Calculated properties

Compound  System  Theory  Remark  O 1s binding energy shift in the initial-state approximation, relative to the O mean in the pristine film [eV]  Initial-state O 1s core-level binding energy shift relative to the same atom in the defect-free structure [eV]
amorphous phase of In-Ga-Zn-O with 2:1:1 cation stoichiometry  O atom (bonded to 1 In and 2 Ga; 3.41 Å from the defect) at an O vacancy holding two H (charge 0; as two H on metals; the missing O was bonded to 2 Ga and 1 Zn; nearest metals Ga at 1.9 Å, Zn at 1.9 Å, Ga at 2.2 Å, Ga at 2.8 Å and In at 3.6 Å)  r2SCAN  not checked against measurements; a learned potential made the glass; includes a lasting rearrangement of the glass; with the core hole its sign may differ  0.19  0.39